## CaNbBi2O8 [Cmmm], (010)-oriented surface, 7.1 Å thick layer
r2SCAN+D3(BJ)-ATM results
density of states within about 0.2 eV of the Fermi level: 0.181 states/eV per atom

## Mn8Co4Si3Ge [P-43m]
DFT (r2SCAN) results
remark: doubtful
net moment: 0.75 μB/atom

## La3IrSn3Ge2 [P-62m]
mBEEF results
density of states within about 0.2 eV of the Fermi level: 0.548 states/eV per atom

## Sc5HfCu4 [P4/mmm]
DFT (r2SCAN) results
density of states within about 0.4 eV of the Fermi level: 0.842 states/eV per atom

## AgRh5Se8 [F-43m]
LAK results
density of states within about 0.4 eV of the Fermi level: 0.508 states/eV per atom

## La2Ru2Cd [Immm]
DFT-PBEsol results
volume: 22.2 Å³/atom

## cubic BaFeO3 [Pm-3m]
DFT (r2SCAN) results
remark: doubtful
spin polarisation near the Fermi level: 14.42 %

## Sr3CoRuO6 [R-3c]
hybrid DFT (HSE06) results
calculated widest gap near the Fermi level: 1.641 eV
calculated gap between filled and empty levels: 1.641 eV
largest spin moment on one atom: 2.719 μB

## BiRhBr6, neutral V_Bi in a sheet, 32-atom cell, chemical potentials of the pure elements
DFT (r2SCAN) results
defect formation energy: 5.08 eV

## LiMnSb [P4/nmm], Se_Sb, site fraction 1/8
DFT (r2SCAN) results
lattice constant a: 4.478 Å
lattice constant c: 6.568 Å
mean distance from the doped site to its 8 nearest neighbours: 2.750 Å
change in volume per atom: -2.630 %

## Ag2H2F5 [Immm], (010)-oriented surface, 4.8 Å thick layer
HSE03 results
remark: doubtful
work function: 7.99 eV

## Ca2RuRhO6 [C2/m], (110)-oriented surface, 11.9 Å thick layer
DFT (r2SCAN) results
remark: doubtful: it includes the strain energy of another functional's geometry
surface energy: 1.56 J/m2

## BaPdGe [P213], (001)-oriented surface, 13.5 Å thick layer
HISS results
calculated band gap: 0.00 eV

## Co2PtNiAl2 [P4mm], (110) surface, 3.9 Å film
PBEsol+SOC results
density of states within about 0.2 eV of the Fermi level: 1.202 states/eV per atom
largest spin moment on one atom: 1.437 μB
largest orbital moment on one atom, in size: 0.110 μB

## HfSn2Pt2S10 [P3m1], Sb substituting for Sn (site 1 of 2), 1 in 6
r2SCAN+rVV10 results
substitution energy: 1.26 eV

## TiGeO4 [I-4m2], (100)-oriented surface, 3.7 Å thick layer
hybrid DFT (HSE06) results
electron affinity: 3.91 eV